According to rev-vdW-DF2//r2SCAN+rVV10, the reaction SiHCl3(g) → SiCl3* + H* (dissociative adsorption) at the two atoms of one dimer (bare Ge and bare Ge) on otherwise Cl-covered Ge(001)-2×1 (2.56 nm² cell) (remark: not checked against measurements) has an adsorption energy before reaction (negative if bound) of -0.63 eV and a reaction energy (from the separated reactants to the product) of -1.16 eV. According to ωB97M-V//r2SCAN+rVV10 with a CCSD(T) cluster correction, the reaction O-GaEt2* + OH → O-GaEt(OH)* + Et (ligand's substitution by a radical; following O-H* + GaEt3 → O-GaEt2* + C2H6; the grafted Ga is bonded to one O and one OH of the surface) on α-cristobalite SiO2(101) with 4.9 single Si-OH groups per nm² (1.63 nm² slab cell) (remark: not checked against measurements; an electron probably moves on adsorption; the surface has already gained unpaired spins) has an adsorption energy before reaction (negative if bound) of -1.98 eV. According to rev-vdW-DF2//r2SCAN+rVV10, the reaction Si(SiH3)4(g) → Si(SiH3)3* + SiH3* (dissociative adsorption) at the two atoms of one dimer (bare Si and bare Si) on otherwise passivated Si(001)-(2×1):H surface (periodic cell with a 2.36 nm² cross section) (remark: not checked against measurements) has an adsorption energy before reaction (negative if bound) of -0.65 eV and a reaction energy (from the separated reactants to the product) of -2.75 eV.